Calculated properties

orthorhombic ZrAs2 (zirconium diarsenide) (Pnma), r2SCAN structure, axes b < a < c by r²SCAN with spin–orbit coupling + Boltzmann transport with a constant mean free path (remark: not checked against measurements) → [ρ(B) − ρ(0)]/ρ(0) (orbital, B ⊥ J, mean of three axes, Bλ = 100 T nm) 4.2 %, [ρ(B) − ρ(0)]/ρ(0) (orbital, B ⊥ J, mean of three axes, Bλ = 1000 T nm) 110 %, orbital LMR at B × MFP = 100 T nm (mean of three axes) 1.2 %, orbital LMR at B × MFP = 1000 T nm (mean of three axes) 22 %
δ-TaN (Fm-3m), r2SCAN structure by HSE06 + Boltzmann transport with a constant mean free path (remark: not checked against measurements; the lattice has imaginary phonons at 295 K in one or more functionals) → [ρ(B) − ρ(0)]/ρ(0) (orbital, B ⊥ J, mean of three axes, Bλ = 100 T nm) 1.6 %, [ρ(B) − ρ(0)]/ρ(0) (orbital, B ⊥ J, mean of three axes, Bλ = 1000 T nm) 26 %, orbital LMR at B × MFP = 100 T nm (mean of three axes) 0.34 %, orbital LMR at B × MFP = 1000 T nm (mean of three axes) 6.2 %
hexagonal Sn3CuZr5 (P6_3/mcm), r2SCAN structure by r²SCAN with spin–orbit coupling + Boltzmann transport with a constant mean free path (remark: not checked against measurements) → [ρ(B) − ρ(0)]/ρ(0) (orbital, B ⊥ J, mean of three axes, Bλ = 100 T nm) 3.5 %, [ρ(B) − ρ(0)]/ρ(0) (orbital, B ⊥ J, mean of three axes, Bλ = 1000 T nm) 61 %, orbital LMR at B × MFP = 100 T nm (mean of three axes) 1.6 %, orbital LMR at B × MFP = 1000 T nm (mean of three axes) 24 %
ScAgGe (P-62m), r2SCAN structure by r²SCAN + Boltzmann transport with a constant mean free path (remark: not checked against measurements) → [ρ(B) − ρ(0)]/ρ(0) (orbital, B ⊥ J, mean of three axes, Bλ = 100 T nm) 2.9 %, [ρ(B) − ρ(0)]/ρ(0) (orbital, B ⊥ J, mean of three axes, Bλ = 1000 T nm) 120 %, orbital LMR at B × MFP = 100 T nm (mean of three axes) 1.1 %, orbital LMR at B × MFP = 1000 T nm (mean of three axes) 22 %
Lu3Cu4Ge4 (Immm), r2SCAN structure, axes a < b < c by HSE06 + Boltzmann transport with a constant mean free path (remark: not checked against measurements) → [ρ(B) − ρ(0)]/ρ(0) (orbital, B ⊥ J, mean of three axes, Bλ = 100 T nm) 1.5 %, [ρ(B) − ρ(0)]/ρ(0) (orbital, B ⊥ J, mean of three axes, Bλ = 1000 T nm) 36 %, orbital LMR at B × MFP = 100 T nm (mean of three axes) 0.45 %, orbital LMR at B × MFP = 1000 T nm (mean of three axes) 7.8 %
tetragonal Os2LaSi2 (I4/mmm), r2SCAN structure by LAK + Boltzmann transport with a constant mean free path (remark: not checked against measurements) → [ρ(B) − ρ(0)]/ρ(0) (orbital, B ⊥ J, mean of three axes, Bλ = 100 T nm) 0.70 %, [ρ(B) − ρ(0)]/ρ(0) (orbital, B ⊥ J, mean of three axes, Bλ = 1000 T nm) 20 %, orbital LMR at B × MFP = 100 T nm (mean of three axes) 0.19 %, orbital LMR at B × MFP = 1000 T nm (mean of three axes) 3.5 %
orthorhombic PtCaGe2 (Immm), r2SCAN structure, axes a < b < c by LAK + Boltzmann transport with a constant mean free path (remark: not checked against measurements) → [ρ(B) − ρ(0)]/ρ(0) (orbital, B ⊥ J, mean of three axes, Bλ = 100 T nm) 2.1 %, [ρ(B) − ρ(0)]/ρ(0) (orbital, B ⊥ J, mean of three axes, Bλ = 1000 T nm) 52 %, orbital LMR at B × MFP = 100 T nm (mean of three axes) 1.2 %, orbital LMR at B × MFP = 1000 T nm (mean of three axes) 26 %
tetragonal ZrGeSb (P4/nmm), r2SCAN structure by LAK + Boltzmann transport with a constant mean free path (remark: not checked against measurements) → [ρ(B) − ρ(0)]/ρ(0) (orbital, B ⊥ J, mean of three axes, Bλ = 100 T nm) 1.4 %, [ρ(B) − ρ(0)]/ρ(0) (orbital, B ⊥ J, mean of three axes, Bλ = 1000 T nm) 41 %, orbital LMR at B × MFP = 100 T nm (mean of three axes) 0.61 %, orbital LMR at B × MFP = 1000 T nm (mean of three axes) 15 %
Zr3Cu4Ge2 (P-62m), r2SCAN structure by LAK + Boltzmann transport with a constant mean free path (remark: not checked against measurements) → [ρ(B) − ρ(0)]/ρ(0) (orbital, B ⊥ J, mean of three axes, Bλ = 100 T nm) 2.3 %, [ρ(B) − ρ(0)]/ρ(0) (orbital, B ⊥ J, mean of three axes, Bλ = 1000 T nm) 73 %, orbital LMR at B × MFP = 100 T nm (mean of three axes) 0.81 %, orbital LMR at B × MFP = 1000 T nm (mean of three axes) 11 %
tetragonal Be12Mo (I4/mmm), r2SCAN structure by r²SCAN + Boltzmann transport with a constant mean free path (remark: not checked against measurements) → [ρ(B) − ρ(0)]/ρ(0) (orbital, B ⊥ J, mean of three axes, Bλ = 100 T nm) 2.9 %, [ρ(B) − ρ(0)]/ρ(0) (orbital, B ⊥ J, mean of three axes, Bλ = 1000 T nm) 71 %, orbital LMR at B × MFP = 100 T nm (mean of three axes) 1.2 %, orbital LMR at B × MFP = 1000 T nm (mean of three axes) 17 %
LuNiSn (Pnma), r2SCAN structure, axes b < a < c by HSE06 + Boltzmann transport with a constant mean free path (remark: not checked against measurements) → [ρ(B) − ρ(0)]/ρ(0) (orbital, B ⊥ J, mean of three axes, Bλ = 100 T nm) 2.2 %, [ρ(B) − ρ(0)]/ρ(0) (orbital, B ⊥ J, mean of three axes, Bλ = 1000 T nm) 43 %, orbital LMR at B × MFP = 100 T nm (mean of three axes) 1.3 %, orbital LMR at B × MFP = 1000 T nm (mean of three axes) 25 %
rhombohedral AgInSe2 (silver indium selenide) (R-3m), r2SCAN structure by PBEsol + Boltzmann transport with a constant mean free path (remark: not checked against measurements; it has a gap, or nearly one, in some functional, so may be no metal; the lattice has imaginary phonons at 295 K in one or more functionals) → [ρ(B) − ρ(0)]/ρ(0) (orbital, B ⊥ J, mean of three axes, Bλ = 100 T nm) 2.9 %, [ρ(B) − ρ(0)]/ρ(0) (orbital, B ⊥ J, mean of three axes, Bλ = 1000 T nm) 130 %, orbital LMR at B × MFP = 100 T nm (mean of three axes) 1.5 %, orbital LMR at B × MFP = 1000 T nm (mean of three axes) 39 %
D019 MgCd3 (P63/mmc), r2SCAN structure by r²SCAN + Boltzmann transport with a constant mean free path (remark: not checked against measurements) → [ρ(B) − ρ(0)]/ρ(0) (orbital, B ⊥ J, mean of three axes, Bλ = 100 T nm) 5.3 %, [ρ(B) − ρ(0)]/ρ(0) (orbital, B ⊥ J, mean of three axes, Bλ = 1000 T nm) 110 %, orbital LMR at B × MFP = 100 T nm (mean of three axes) 2.9 %, orbital LMR at B × MFP = 1000 T nm (mean of three axes) 41 %
tetragonal Pb3Sr2 (P4/mbm), r2SCAN structure by r²SCAN with spin–orbit coupling + Boltzmann transport with a constant mean free path (remark: not checked against measurements) → [ρ(B) − ρ(0)]/ρ(0) (orbital, B ⊥ J, mean of three axes, Bλ = 100 T nm) 1.7 %, [ρ(B) − ρ(0)]/ρ(0) (orbital, B ⊥ J, mean of three axes, Bλ = 1000 T nm) 37 %, orbital LMR at B × MFP = 100 T nm (mean of three axes) 0.33 %, orbital LMR at B × MFP = 1000 T nm (mean of three axes) 7.4 %
monoclinic Al9Rh2 (P2_1/c), r2SCAN structure, axes a < b < c by r²SCAN with spin–orbit coupling + Boltzmann transport with a constant mean free path (remark: not checked against measurements) → [ρ(B) − ρ(0)]/ρ(0) (orbital, B ⊥ J, mean of three axes, Bλ = 100 T nm) 4.1 %, [ρ(B) − ρ(0)]/ρ(0) (orbital, B ⊥ J, mean of three axes, Bλ = 1000 T nm) 81 %, orbital LMR at B × MFP = 100 T nm (mean of three axes) 2.3 %, orbital LMR at B × MFP = 1000 T nm (mean of three axes) 34 %
orthorhombic SnPtSr (Pnma), r2SCAN structure, axes b < a < c by LAK + Boltzmann transport with a constant mean free path (remark: not checked against measurements) → [ρ(B) − ρ(0)]/ρ(0) (orbital, B ⊥ J, mean of three axes, Bλ = 100 T nm) 2.1 %, [ρ(B) − ρ(0)]/ρ(0) (orbital, B ⊥ J, mean of three axes, Bλ = 1000 T nm) 50 %, orbital LMR at B × MFP = 100 T nm (mean of three axes) 0.92 %, orbital LMR at B × MFP = 1000 T nm (mean of three axes) 18 %